First-principles data

r2SCAN + SOC gives mobile electrons in BiSbTe3 [R3m, No. 160] (remark: The undoped crystal's own electrons and holes change the coefficient by 10 μV/K or more up to 10¹⁹ per cm³ at 300 K, up to 10¹⁹ at 600 K and up to 10²⁰ at 900 K, and the second set's often at heavier doping and lower temperature too. Those values, of which some even have their sign reversed, hang on the gap, and on giving electrons and holes the same relaxation time. r2SCAN usually makes a gap too narrow. HSE06 gives these bands a gap of 0.07 eV) a S at carrier concentration 1e+18 cm⁻³ and T = 300 K of -21 μV/K, a S at carrier concentration 1e+19 cm⁻³ and T = 300 K of -166 μV/K and a S at carrier concentration 1e+20 cm⁻³ and T = 300 K of -55 μV/K.

r²SCAN predicts that GaAl2N3 [Cc] (remark: signs depend on the cell's orientation) has a piezoelectric strain tensor component d11 of 1.0 pC/N, a piezoelectric strain tensor component d12 of -1.0 pC/N, a piezoelectric strain tensor component d13 of 0.0 pC/N, a piezoelectric strain tensor component d15 of 1.4 pC/N, a piezoelectric strain tensor component d24 of 1.6 pC/N and a piezoelectric strain tensor component d26 of -2.0 pC/N.

r2SCAN + SOC predicts that mobile holes (h⁺) in La2MoO6 [I-42m, No. 121] has a S at carrier concentration 1e+18 cm⁻³ and T = 600 K of 815 μV/K, a S at carrier concentration 1e+19 cm⁻³ and T = 600 K of 617 μV/K, a S at carrier concentration 1e+20 cm⁻³ and T = 600 K of 418 μV/K and a S at carrier concentration 1e+21 cm⁻³ and T = 600 K of 219 μV/K.

r²SCAN gives LaAgF4 [P4/mmm, No. 123] a cell volume per atom of 15.9 A^3/atom.

r2SCAN+U and HSE06 predicts that CrHfNbO6 [P42nm] has a maximum polar LO phonon wavenumber of 794 1/cm.

r²SCAN predicts that Li2CuW2O8 [P-1, No. 2] (600 K) has an a-axis lattice thermal conductivity of a single 100 nm grain of 2.3 W m-1 K-1, a lattice thermal conductivity along the b axis within a single 100 nm grain of 2.5 W m-1 K-1 and a phonon thermal conductivity in the c direction inside one 100 nm grain of 2.1 W m-1 K-1.

HSE06 predicts that melanothallite (Cu2OCl2) has an electronic dielectric constant of 3.91, a refraction index of 1.98, a birefringence magnitude of 0.086, an electronic zero-frequency reflectivity R(0) of 0.108 and an electronic polarizability of 10.4 Å³ per formula unit.

HSE06 + SOC gives holes in SrHfO3 [R-3c] a S at carrier concentration 1e+18 cm⁻³ and T = 300 K of 764 μV/K, a S at carrier concentration 1e+19 cm⁻³ and T = 300 K of 566 μV/K, a S at carrier concentration 1e+20 cm⁻³ and T = 300 K of 370 μV/K and a S at carrier concentration 1e+21 cm⁻³ and T = 300 K of 182 μV/K.

r2SCAN+U gives DyFeO3 [Pnma, No. 62] (600 K) an upper cut-off frequency enclosing 50% of the integrated spectral thermal conductivity κ(ω) of 62 1/cm and an upper cut-off frequency enclosing 90% of the integrated spectral thermal conductivity κ(ω) of 271 1/cm.

r2SCAN+rVV10 and HSE06 gives CuNi(CN)4 [Cmcm, No. 63] a low-frequency dielectric constant of 4.2.

r2SCAN+U gives Cs2MnF5 [P4/mmm, No. 123] a root-mean-square displacement of Cs along one axis at 298 K of 0.161 Å, a root-mean-square displacement of Mn along one axis at 298 K of 0.108 Å and a root-mean-square displacement of F along one axis at 298 K of 0.147 Å.

HSE06 + SOC predicts that mobile holes (h⁺) in MgZn2O3 [Immm, No. 71] has a S at carrier concentration 1e+18 cm⁻³ and T = 900 K of 853 μV/K, a S at carrier concentration 1e+19 cm⁻³ and T = 900 K of 655 μV/K, a S at carrier concentration 1e+20 cm⁻³ and T = 900 K of 458 μV/K and a S at carrier concentration 1e+21 cm⁻³ and T = 900 K of 265 μV/K.